Simulation summary

[r2SCAN ΔSCF on r2SCAN+rVV10 geometries] uncovered (111) face of copper, surface Cu atom (bonded to 9 Cu, and to C of the adsorbate; 0.1 Å above the adsorbate-free surface's top heavy atom; one of 6 alike) beside reacted InMe3 (split into CH3In (on Cu) and 2 × CH3 (on Cu)), adsorbed at a surface density of 1.14 × 10¹⁴ per cm² (remark: its lab check passed, but had no case like this; other products may be lower): EB(Cu 2p3/2) (EF = 0, calibrated to one experimental line) = 932.62 eV, EB(Cu 2p3/2) − EB(substrate Cu 2p3/2) = -0.18 eV, initial-state contribution to the Cu 2p3/2 core-level shift relative to the substrate peak = -0.22 eV, screening component of the substrate-referenced copper 2p3/2 binding-energy shift = 0.04 eV
[PBE0-D3(BJ)//ωB97X-D3(BJ)] dissociative ionization of gaseous Sb(NH₂)₃ to Sb(NH₂)₂⁺ + NH₂ + 2e⁻ by electron impact (remark: not checked against measurements): thermochemical onset at 0 K = 9.26 eV
[LAK on r2SCAN geometries] amorphous In-Ga-Zn oxide (In:Ga:Zn = 5:1:3), O atom (bonded to 3 In; 3.22 Å from the defect) at interstitial H (charge -1; as a hydroxyl; nearest metals Ga at 2.4 Å, In at 2.4 Å, In at 2.7 Å, Ga at 2.9 Å and In at 2.9 Å) (remark: such values missed their lab check; a learned potential made the glass; the structure isn't a minimum in HSE06; metals trap two of the electrons, and in HSE06 such forms are almost never as stable as charge +1; includes a lasting rearrangement of the glass): ¹⁷O C_Q = 5.36 MHz
[ωB97M-V/SMD//B3LYP-D4] germanium–fluorine bond cleavage in Ge(OH)₃-F by HCl under aqueous conditions, associative reaction path, 1 M etchant as a preformed complex, 3 added explicit waters (remark: this method missed its lab check): reactant complex (RC) electronic energy relative to infinitely separated reactants = -49.5 kJ/mol, electronic energy of the first transition state (Ge-Cl bond formation) relative to the separated reactants = -45.2 kJ/mol, electronic energy of the intermediate adduct with respect to the isolated reactants = -63.3 kJ/mol, electronic energy ΔEel of the second TS (H transfer with rupture of the Ge–F bond) referenced to the infinitely separated reactants = -28.4 kJ/mol, electronic energy of the product complex relative to the isolated reactants = -36.5 kJ/mol
[DFT (r2SCAN)] monoclinic HfO2 in P21/c, C on O's site next to Si on Hf's site, charge +2, on the O site with 3 Hf at 2.04 to 2.14 Å (remark: such values missed their lab check): O 1s binding energy shift relative to defect-free bulk in the initial-state approximation (single atom 1.9 Å from the defect centre) = 1.55 eV, O 1s binding energy shift relative to defect-free bulk in the initial-state approximation (single atom 2.0 Å from the defect centre) = 1.17 eV, O 1s binding energy shift relative to defect-free bulk in the initial-state approximation (single atom 2.3 Å from the defect centre) = 0.70 eV, O 1s binding energy shift relative to defect-free bulk in the initial-state approximation (single atom 2.4 Å from the defect centre) = 0.79 eV, O 1s binding energy shift relative to defect-free bulk in the initial-state approximation (single atom 2.7 Å from the defect centre) = 0.74 eV, O 1s binding energy shift relative to defect-free bulk in the initial-state approximation (single atom 2.8 Å from the defect centre) = 0.77 eV
[ωB97M-V//r2SCAN+rVV10 with a CCSD(T) cluster correction] biaxially strained H-covered Si(001)-(2×1), ε = +1.5%, reaction Si2H6(g) + H* → SiH3* + SiH4(g) (exchange with a surface group; the molecule's Si atom gives one of its own H atoms to the leaving group, and takes the surface's) at a surface Si atom, in-plane supercell area 2.44 nm² (remark: not checked against measurements): pre-reaction adsorption energy, negative when bound = -0.49 eV, reaction energy from separated reactants to separated products = -0.34 eV, reaction energy from separated reactants to adsorbed products, before desorption = -0.54 eV, E_des (product) = 0.20 eV
[hybrid DFT (HSE06)] barium tantalum selenide (BaTaSe₃) in #194, r2SCAN-relaxed structure (remark: without dispersion, so weakly bound layers or chains may lie too far apart): mean Fermi velocity vF = 6.70 ×10⁵ m/s
[r2SCAN+rVV10] clean (110) facet of W, reaction Hf(OtBu)4 → C16H35HfO4* + H* (by C-H scission; Hf(OtBu)4 = tetrakis(tert-butoxo)hafnium) at a full inhibitor layer of butylphosphonic acid (bound by BuPO3H2 → PC4H10O3* + ½ H2; 5.4 per nm²), in-plane cell area 1.48 nm² (remark: not checked against measurements; a surface atom is drawn up, over an unknown barrier; from a constrained structure, not a true saddle): transition-state energy referenced to the reactants at infinite separation = 7.28 eV, activation energy from the adsorbed state = 8.16 eV, change in transition-state energy due to the inhibitor (inhibited − uninhibited, most favorable site on each) = 10.19 eV
[rev-vdW-DF2] loss of one H atom from adsorbed CH₂OH to the Ni(111) surface, leaving HCHO* and H* (remark: not checked against measurements): ΔE of reaction with adsorbates at infinite separation = -0.41 eV
[HSE06 ΔSCF on r2SCAN+rVV10 geometries] amorphous SiO2 with 4.1 OH per nm², surface Si atom (bonded to H and 3 O; 3.5 Å below the adsorbate-free surface's top heavy atom) beside reacted BH3 (split into BH2 (on O) and H (on Si)), coverage 0.69 per nm² (remark: its lab check passed, but had no case like this; one small patch, and a learned potential made the glass; the surface is metastable, as it has a lower form; other products may be lower): Si 2p3/2 core-level binding energy (CLBE, from the surface's pre-adsorption vacuum level, aligned to one measured peak) = 108.43 eV, EB(Si 2p3/2) − EB(substrate Si 2p3/2) = -0.48 eV
[rev-vdW-DF2] *Mo(NH)F₄ → *Mo(HF)NF₃ on β-Mo₂N(001) (Mo/N termination) (remark: this method puts whole depositions too far uphill): ΔE of reaction with adsorbates at infinite separation = 1.11 eV
[HSE06 (partly with r2SCAN force constants) + T-matrix and Boltzmann transport] c-BN, carbon at the nitrogen position (C_N), q = -1, n_def = 1 × 10²⁰ cm⁻³, no scattering by free carriers (remark: the same calculation in r2SCAN missed its lab check on dopants that give free carriers; the defect's scattering is probably a little low): thermal conductivity (lattice part, 200 K) = 1790 W/(m·K), thermal conductivity (lattice part, 400 K) = 652 W/(m·K), thermal conductivity (lattice part, 600 K) = 458 W/(m·K)
[HSE06 on r2SCAN geometries] amorphous InGaZnO₄, In atom (bonded to 6 O at 2.07 to 2.28 Å), quenched, defect-free, sample ID 6 (remark: such values missed their lab check, which had only other elements; a learned potential made the glass): ¹¹⁵In quadrupolar coupling constant C_Q = 188 MHz
[hybrid DFT (HSE06)] beta-Ga2O3 in C2/m, C on O's site, on the O site with 3 Ga neighbours at a mean 1.87 Å, net spin 1 μB at charge +1 and 0 μB at charge 0 (remark: one charge is never the lowest (negative U); the host also self-traps holes; such energies were too low in their lab check): vertical optical emission energy, defect to valence band, charge 0 before capture = 0.66 eV, vertical optical transition energy for hole ionization at q = +1 = 3.39 eV
[rev-vdW-DF2//PBE0-D3(BJ)] the gas-phase reaction TiI3 → TiI2 + I (remark: not checked against measurements): reaction enthalpy ΔrH at T = 298 K = 317.2 kJ/mol
[a collision-limit estimate on r2SCAN-D4//PBE0-D3(BJ) with Lindemann falloff] the gas-phase reaction Cu(hfac)2 → Cu(hfac) + hfac, hfac: hexafluoroacetylacetonate (remark: not checked against measurements): log10(k_max / s⁻¹) at 300 °C in 100 Pa N₂, with k_max an upper bound on the rate constant = -10.2
[CCSD(T)//PBE0-D3(BJ)] the gas-phase reaction [GaCl2(OtBu)]2 → 2 GaCl2(OtBu) (remark: not checked against measurements): reaction enthalpy for dissociation at 298 K = 251.2 kJ/mol
[ωB97X-D3(BJ)] gaseous OsF⁺, quintet, cation of: osmium monofluoride: interatomic distance d(Os-F) = 1.798 angstrom
[DFT (PBEsol)] polar orthorhombic (Pca21) ZrO2 with Be on 6.25% of the cation sites and compensating vacancies on 3.12% of the O sites, stress-free, one quasi-random Zr30Be2O62 cell, single domain, axis 1 the long one and 3 along the polarization as counted from fluorite (remark: not checked against measurements): d33 = -1.2 pm/V, d31 = -1.9 pm/V, d32 = -2.5 pm/V, d15 = -2.4 pm/V, d24 = 9.2 pm/V, d33,f of a substrate-clamped film along the c axis = -2.67 pm/V
[B2GP-PLYP-D3(BJ)//ωB97X-D3(BJ)] RuI(CO)₄⁺ formation from gas-phase RuI₂(CO)₄ (e⁻ + RuI₂(CO)₄ → RuI(CO)₄⁺ + I + 2e⁻) (remark: not checked against measurements; includes a large, rough spin-orbit shift): thermochemical onset at 0 K = 9.76 eV
[PBE0-D3(BJ)//ωB97X-D3(BJ)] gas-phase dissociation Ta(NtBu)Br → Ta(NtBu) + Br (remark: not checked against measurements; includes a large, rough spin-orbit shift; a ground state's spin is unsure): bond dissociation energy at 0 K = 3.99 eV
[DFT (r2SCAN)] P21/c HfO₂ with 75% Zr on the cation sublattice in a layered arrangement that sequentially fills neighboring cation planes normal to the polar-phase a axis, no applied stress or strain, modeled with a Zr₂₄Hf₈O₆₄ cell: average clamped static dielectric constant = 19.5, lowest eigenvalue of the clamped static dielectric tensor = 16.0, median principal value of the static relative permittivity tensor, constant strain = 20.3, highest principal static relative permittivity at constant strain = 22.1
[LAK on r2SCAN geometries] amorphous In-Zn oxide (In:Zn = 1:1), interstitial H (charge 0; as H on metal; nearest metals Zn at 1.8 Å, Zn at 1.8 Å, Zn at 2.9 Å, Zn at 3.1 Å and In at 3.6 Å) (remark: not checked against measurements; a learned potential made the glass; this form is never the stable one in HSE06): In, Ga and H hyperfine-induced ESR width (SD of the full spectrum about its centre) = 15.5 mT, root-mean-square width of the entire electron spin resonance spectrum arising from indium, gallium and hydrogen hyperfine interactions (neglecting the nucleus that broadens it most) = 9.0 mT, spin-density participation ratio normalised to a cell of about 160 atoms = 0.046
[PBEsol ΔSCF on r2SCAN+rVV10 geometries] bare Mo(110), surface Mo atom (bonded to 10 Mo, and to Cl and Sn of the adsorbate; 0.1 Å above the adsorbate-free surface's top heavy atom; one of 3 alike) beside reacted SnCl4 (split into Sn (on Mo) and 4 × Cl (on Mo)), coverage 0.89 per nm² (remark: its lab check passed, but had no case like this; other products may be lower): EB(Mo 3d5/2) (EF = 0, calibrated to one experimental line) = 227.81 eV, EB(Mo 3d5/2) − EB(substrate Mo 3d5/2) = -0.08 eV